DFT results

| Compound | Symmetry | System | Theory | Remark | Result |
|---|---|---|---|---|---|
| amorphous In-Zn oxide (In:Zn = 1:3) | - | O atom (neighbours Zn at 1.89 Å (which has 3 O), Zn at 2.06 Å (4 O), Zn at 2.06 Å (4 O), In at 2.25 Å (5 O); 1.57 Å from the defect) at an O vacancy (charge +2; the missing O was bonded to 1 In and 3 Zn; nearest metals Zn at 2.1 Å, Zn at 2.1 Å, In at 2.5 Å, Zn at 2.8 Å and In at 3.3 Å) | HSE06 ΔSCF on r2SCAN geometries | not checked against measurements; a learned potential made the glass; without the cell's charged background, about 0.2 eV higher per unit of positive charge | ΔBE(O 1s) relative to the O mean in the defect-free film 1.23 eV |
| the reaction CH3OH* → CH3O* + H* on Mo(110) precovered with 2.3 (EtCp) per nm² | - | 1.75 nm² cell | optB88-vdW//rev-vdW-DF2 | the same calculation in rev-vdW-DF2 missed its lab check on clean surfaces' barriers; it binds differently on the clean surface; the clean surface's cell may differ in width | transition-state energy relative to that on the clean surface, both referenced to the gas phase 0.46 eV |
| CoSi | P213 | free-standing 0.78 nm diameter [100] nanowire, 20 atoms per repeat, as Co10Si10, 300 K, current along the wire | r²SCAN | not checked against measurements; magnetic here, unlike the bulk, perhaps spuriously; functionals differ widely on its moments; another spin state competes; another spin state is nearly tied, and may conduct very differently; very sensitive to the Fermi level | G_ball 1.02 G₀; ballistic conductance normalised to cross-sectional area 0.165 ×10¹⁵ S/m²; ballistic conductance per unit area relative to bulk 2.51; electrical conductivity normalized to the bulk value for the same constant relaxation time 1.85; majority-spin fraction of the ballistic conductance 85 % |
| attack of HF2⁻(aq) that breaks the In–O bond of In(OH)2(H2O)-OSi(OH)3 (a cluster representing indium silicate) | - | 3 further explicit waters, etchant at 1 mol/L, a path on which the metal first binds the new group | B3LYP-D4/C-PCM | this method missed its lab check; the metal has fewer neighbors than in many solids, so may react far more easily than its film; the metal may hold too few waters; ωB97M-V's barriers on metals are below measured ones; forms with a further bridge, which can be much lower, were left out | free-energy increase ΔG at 25 °C between the two states identified by ωB97M-V as setting the barrier 29.1 kJ/mol |
| (0001) face of ruthenium with 25% of its hcp hollows filled by oxygen in a 2×2 superstructure | - | S atom (bonded to O and 2 Cl) of intact adsorbed SOCl2, coverage 0.99 per nm² | r2SCAN+rVV10 | at best metastable, as a reacted form is lower | interatomic distance between bonded S and O atoms 1.48 Å; shortest S-Cl bond distance 2.08 Å; longest S-Cl bond distance 2.10 Å; height along the surface normal, measured from the adsorbate-free slab's topmost heavy atom 1.6 Å |
| interstitial H near the interface of HfSiO4 on Si(001) | - | 0.2 Å into the amorphous HfSiO4 from interface 1, the upper (001) face of Si against HfSiO4, bonded to 1 Hf + 1 Si at charge +1, bonded to 1 Si at charge -1, Fermi level at the VBM of Si, against H2 molecules | HSE | one site in one model; not checked against measurements | formation energy of the -1 charge state 1.55 eV |
| dissociation of adsorbed Al(C2H5)3 into adsorbed Al(C2H5)2 and C2H5 on Al/Ni-terminated NiAl(110) with 1.2 1,4-diisopropyl-1,4-diazabutadiene (iPr-dad) per nm² already adsorbed | - | 1.64 nm² cell, iPr-dad: 1,4-diisopropyl-1,4-diazabutadiene | RPBE//rev-vdW-DF2 | no saddle, and the path may rise further | peak energy of the proposed reaction pathway with respect to the gaseous reactant 1.14 eV |
| reaction NH3* + F* → NH2* + HF* on Rh(111) precovered with 11.9 F per nm² | - | 1.01 nm² cell | harmonic transition-state theory on r2SCAN+rVV10//rev-vdW-DF2 | the same calculation in rev-vdW-DF2 missed its lab check on clean surfaces' barriers; the barrier may be too high, as the path starts above the reactants' lowest state; the saddle has no imaginary mode on a rigid slab; the slab's lower magnetic state isn't used | lg(kf/s⁻¹) at 200 °C, site-normalised, unit coverages -1.9; lg(kf/s⁻¹) at 300 °C, site-normalised, unit coverages 0.7; lg(kf/s⁻¹) at 400 °C, site-normalised, unit coverages 2.7 |
| a-InGaZnO4 obtained at a quenching rate of 3 K ps⁻¹ | - | O atom (bonded to 2 In, 1 Ga and 1 Zn; 3.94 Å from the defect) at an O vacancy with one H 4.4 Å away (charge +1; as H on metal; the missing O was bonded to 2 Ga and 1 Zn; the metals nearest to the vacant site are Ga at 1.8 Å, Ga at 2.0 Å, Zn at 2.7 Å, Zn at 2.9 Å and Zn at 3.2 Å) | r²SCAN | not checked against measurements; a learned potential made the glass; without the cell's charged background, about 0.2 eV higher per unit of positive charge; with the core hole its sign may differ | initial-state O 1s core-level shift (CLS) from the mean O binding energy in the defect-free film 0.07 eV; initial-state oxygen 1s core-electron binding energy minus that of the same atom without the defect -0.29 eV |
| α-quartz GeO2 | P3121 | Au on Ge's site | HSE | not converged with the cell's size; spin-orbit coupling matters here, and is left out; less sure for a partly filled d or f shell; a charge may not be stable; the host's gap may be too narrow | charge-state transition level (2+/+) referenced to the VBM 1.65 eV; charge-state transition level (2+/+) under the CBM 3.93 eV |
| the fourth transition state in the aqueous cleavage of the Si-O bond of SiF3-OSiH3 (a cluster model of SiO2) by H3PO4 | - | 2 further explicit waters, etchant at 1 mol/L, associative path; at this point: H transfer | B3LYP-D4/C-PCM | - | silicon–oxygen separation along the bond to the leaving group 1.920 Å; abs(ν_imag) 397 cm^-1 |
| a Se vacancy with added F near the interface of h-BN on monolayer WSe2 | - | 1.6 Å into the monolayer WSe2 from interface 1 | HISS | one site in one model; shallow levels aren't counted; includes a wider rearrangement of the stack | equilibrium charge state at EF = E_VBM of monolayer WSe2 1 e; thermodynamically stable charge state q at EF = Ec of monolayer WSe2 -1 e |